Computed values

Within r2SCAN meta-GGA, the 121Sb Mössbauer spectrum of PtGaSb (F-43m) is found to have a δIS (Sb, rel. to InSb) of -0.59 mm/s and an eQV_zz(Sb) of 0.00 mm/s.
Within r2SCAN meta-GGA, the 121Sb Mössbauer parameters of monoclinic RhSbP (P2_1/c) is found to have a δIS (Sb, rel. to InSb) of -0.28 mm/s, an eQV_zz(Sb) of 4.31 mm/s, an antimony electric field gradient (Vzz) of 9.83 ×10²¹ V/m² and an asymmetry parameter of the electric field gradient at Sb of 0.97.
Within r2SCAN+rVV10, the 121Sb Mössbauer parameters of monoclinic Ca4BiSbI2 (P2/m) is found to have a δIS (Sb, rel. to InSb) of 1.66 mm/s, an eQV_zz(Sb) of -2.13 mm/s, an antimony electric field gradient (Vzz) of 4.86 ×10²¹ V/m² and an asymmetry parameter of the electric field gradient at Sb of 0.14.
The 121Sb Mössbauer parameters of tetragonal antimony (Sb) (I4_1/amd) was studied in r2SCAN+rVV10, where its δIS (Sb, rel. to InSb) equals -3.48 mm/s, its eQV_zz(Sb) equals -0.53 mm/s, its antimony electric field gradient (Vzz) equals 1.21 ×10²¹ V/m² and its asymmetry parameter of the electric field gradient at Sb equals 0.00.
Within r2SCAN meta-GGA, the 121Sb Mössbauer parameters of tetragonal Mn2Pd9Sb (P4/mmm) is found to have a δIS (Sb, rel. to InSb) of 0.46 mm/s, an eQV_zz(Sb) of -0.35 mm/s, an antimony electric field gradient (Vzz) of 0.80 ×10²¹ V/m² and an asymmetry parameter of the electric field gradient at Sb of 0.00.
Within r2SCAN meta-GGA, the 121Sb Mössbauer parameters of tetragonal Hf4MnSb2 (I4/mcm) is found to have a δIS (Sb, rel. to InSb) of 1.32 mm/s, an eQV_zz(Sb) of -4.89 mm/s, an antimony electric field gradient (Vzz) of 11.1 ×10²¹ V/m² and an asymmetry parameter of the electric field gradient at Sb of 0.23.
Within r2SCAN+rVV10, the 121Sb Mössbauer spectrum of Th3Sb4 (I-43d) is found to have a δIS (Sb, rel. to InSb) of 0.90 mm/s, an eQV_zz(Sb) of 1.34 mm/s, an antimony electric field gradient (Vzz) of -3.06 ×10²¹ V/m² and an asymmetry parameter of the electric field gradient at Sb of 0.00.
Within r2SCAN meta-GGA, the 121Sb Mössbauer parameters of tetragonal Ca2Pt4Sn3Sb (P-4m2) is found to have a δIS (Sb, rel. to InSb) of 0.64 mm/s, an eQV_zz(Sb) of 5.49 mm/s, an antimony electric field gradient (Vzz) of -12.5 ×10²¹ V/m² and an asymmetry parameter of the electric field gradient at Sb of 0.00.